First-principles data

Task: estimate the hybrid DFT (HSE06) result for the Ag2Al2TeSe3(001) surface [C2] (outermost layer Ag, subsurface Te, from the bulk band edges).
Answer: ionisation energy 5.9 eV

Q: What does DFT (r2SCAN) give for the (10-2) surface of CaZrGeO5 [P-1] (ending in O over O and O)?
A: The E_SS − E_V (filled surface states) is 1.43 eV and the mean of the two principal surface stresses (tension positive) is 1.5 N/m.

Q: What does r2SCAN with HSE06 band edges give for C on N's site in Mg2SnGeN4 [Pmn21] (site 4b at 0.23 0.82 0.11, in equilibrium with the phases into which the crystal would decompose) (remark: further charges may be stable)?
A: The formation energy in the +3 charge state with the Fermi level at the valence band maximum is 3.55 eV, the formation energy in the +2 charge state with the Fermi level at the valence band maximum is 3.78 eV, the formation energy in the +1 charge state with the Fermi level at the valence band maximum is 4.03 eV, the formation energy in the 0 charge state with the Fermi level at the valence band maximum is 4.21 eV and the formation energy in the -1 charge state with the Fermi level at the valence band maximum is 6.06 eV.

Task: estimate the DFT (r2SCAN) result for the (10-10) surface of 2H-SiC [P63mc] (ending in SiC over SiC, from the bulk band edges).
Answer: EA 3.2 eV
Experiment gives SiC (α (hexagonal), P63mc) an electron affinity of 3.3 eV.

Q: What does r2SCAN+rVV10 give for SnGe6Te8 [R-3]?
A: The theoretical band gap in the presence of spin-orbit coupling is 0.00 eV.

Q: What does DFT (r2SCAN) give for the (211) surface plane of barium palladium phosphide BaPd2P4 [I4/mmm] (outermost layer PdP, subsurface P)?
A: The mean of the two principal surface stresses (tension positive) is -0.4 N/m.

Task: estimate the hybrid DFT (HSE06) result for the (001) surface plane of strontium copper fluoride SrCu2F8 [I422] (outermost layer half a layer of Cu, subsurface 4 F, from the bulk band edges).
Answer: EA 7.2 eV

Q: What does DFT (r2SCAN) give for a neutral vacant Bi site in yttrium bismuth oxide YBiO4 [C2/c] (Bi-rich)?
A: The formation energy is 6.4 eV.

Task: estimate the DFT (r2SCAN) result for the (101) surface plane of hafnium titanium antimonide Hf3TiSb2 [Immm] (outermost layer half a layer of Hf, subsurface Sb).
Answer: workfunction 4.1 eV

Q: What does r2SCAN+rVV10 with HSE06 band edges give for Mn on Ca's site in SrCa2P2 [P-3m1]?
A: The unpaired electron number in the q = +2 state is 3, the unpaired electron number in the q = +1 state is 4 and the unpaired electron number in the q = 0 state is 5.

Task: estimate the r2SCAN+rVV10 result for the (11-20) surface of hexagonal LaBr3 [P63/m] (ending in Br over Br, from the bulk band edges).
Answer: ionisation energy 7.5 eV

Task: estimate the DFT (r2SCAN) result for the (110) surface plane of titanium germanide Ti5Ge [Cmmm] (outermost layer half a layer of Ge, subsurface Ti).
Answer: workfunction 3.9 eV

Task: estimate the hybrid DFT (HSE06) result for a Cl-on-S substitution in 4H-ZnS (site 2b at 1/3 2/3 0.44).
Answer: (+1/0) defect level above the top of the valence band 3.37 eV, donor ionization energy (+1/0) 0.04 eV, acceptor ionization energy (0/-1) 3.39 eV and (0/-1) defect level below the bottom of the conduction band 0.02 eV
As measured, ZnS (phase not stated) has a defect level below the conduction band of 100 meV (for Cl, donor, anion site) and a defect level below the conduction band of 0.1 eV (for Cl, donor, Cl on S site).

Task: estimate the DFT (r2SCAN) result for the scheelite-type YVO4(101) surface [I41/a] (outermost layer Y, subsurface O).
Answer: mean of the two principal surface stresses (tension positive) -0.1 N/m

Q: What does DFT (r2SCAN) give for the (100) surface plane of Ba-In-Sn compound Ba2InSn [P21/m] (outermost layer In, subsurface Ba)?
A: The change in distance of the outermost In atoms from the slab midplane on relaxation is -0.30 Å.

Q: What does r2SCAN+U give for the 2H delafossite CuCrO2(10-11) surface (outermost layer half a layer of Cr, subsurface O)?
A: The local moment on the chromium atoms nearest the surface is 2.21 μB.

Task: estimate the DFT (r2SCAN) result for the (010) surface of Ca2Zn3Ga [Cm] (ending in Ca2Zn3Ga over Ca2Zn3Ga).
Answer: workfunction 3.6 eV

Q: What does hybrid DFT (HSE06) give for the (11-1) surface plane of potassium gadolinium tungsten oxide KGdW2O8 [C2/c] (outermost layer O, subsurface K, from the bulk band edges)?
A: The EA is 3.5 eV.

Task: estimate the DFT (r2SCAN) result for the (001) surface plane of Y-Al compound Y5Al4 [C2/m] (outermost layer Y, subsurface Al and, on the other side, outermost layer Al, subsurface Y).
Answer: surface energy averaged over both terminations 1.23 J/m² and azimuthally averaged mean surface stress (tensile > 0) 0.9 N/m

Task: estimate the r2SCAN with HSE06 band edges result for a Li-on-Zn substitution in zinc indium aluminum oxide ZnInAlO4 [Cmcm] (remark: further charges may be stable).
Answer: unpaired electron number in the q = 0 state 1 and unpaired electron number in the q = -1 state 0.00

Task: estimate the DFT (r2SCAN) result for the (110) surface plane of strontium nickel germanide SrNiGe2 [Cmcm] (outermost layer Sr, subsurface Ge).
Answer: workfunction 2.7 eV

Task: estimate the hybrid DFT (HSE06) result for the (001) surface of orthorhombic BaSi2 [Pnma] (ending in Ba over 2 Si, from the bulk band edges).
Answer: ionisation energy 3.2 eV

Task: estimate the hybrid DFT (HSE06) result for the (110) surface plane of sodium aluminum phosphide Na3AlP2 [Ibam] (outermost layer half a layer of Na, subsurface Na, from the bulk band edges).
Answer: EA 0.6 eV

Task: estimate the r2SCAN+rVV10 result for Y3N2 [R-3m].
Answer: saturation magnetic polarisation J_s 0.022 T

Task: estimate the DFT (r2SCAN) result for the (110) surface of CuCrZrS4 [Imma] (ending in half a plane of Cu over S).
Answer: surface energy 0.6 J/m²

Task: estimate the DFT (r2SCAN) result for the hafnium oxide HfO2 [P42/nmc].
Answer: energy above hull (E_hull) 48 meV/atom, E_coh 7.77 eV atom⁻¹, crystal density 10.5 g/cc and energy of formation including the spin-orbit interaction -3.748 eV atom⁻¹
In the lab, HfO2 (monoclinic, P21/c) shows a formation enthalpy of -1144.7 kJ/mol (298 K). In the lab, HfO2 (phase not stated) shows a cohesive energy of 7.815 eV per atom (heats of formation). In the lab, HfO2 (tetragonal, P42/nmc) shows a density of 10 g/cm³ (high-temperature form).

Q: What does hybrid DFT (HSE06) give for B on Ga's site next to interstitial Be in wurtzite GaN [P63mc]?
A: The binding energy of the complex (isolated defects minus complex) for B(Ga)× + Be(i)•• -> (B(Ga)–Be(i))•• is 1.00 eV and the binding energy of the complex (isolated defects minus complex) for B(Ga)× + Be(i)•• + 2 e⁻ -> (B(Ga)–Be(i))× is 1.65 eV.

Q: What does DFT (r2SCAN) give for the beta-BaB4O7(001) surface (outermost layer 4 O, subsurface BaB4O3)?
A: The E_SS − E_V (filled surface states) is 0.60 eV, the depth of empty surface states below the conduction band minimum is 1.27 eV and the mean of the two principal surface stresses (tension positive) is 2.6 N/m.

Task: estimate the DFT (r2SCAN) result for the (001) surface plane of Ti-Ni-Pd compound Ti4NiPd [P4/mmm] (outermost layer Pd, subsurface Ti and, on the other side, outermost layer Ti, subsurface Ti and Ni).
Answer: surface energy averaged over both terminations 1.95 J/m² and azimuthally averaged mean surface stress (tensile > 0) 2.1 N/m

Task: estimate the r2SCAN with HSE06 band edges result for a Sr-on-Ag substitution in keutschite (AgCu2AsS4) (in the growth that favours it most).
Answer: formation energy with the Fermi level at midgap 1.44 eV

Q: What does hybrid DFT (HSE06) give for an interstitial Na atom in rutile SnO2?
A: The donor ionization energy (+1/0) is 0.03 eV.

Task: estimate the DFT (r2SCAN) result for the rhombohedral BaBiO3(0001) surface (outermost layer half a layer of Bi, subsurface BaO3).
Answer: mean of the two principal surface stresses (tension positive) 1.0 N/m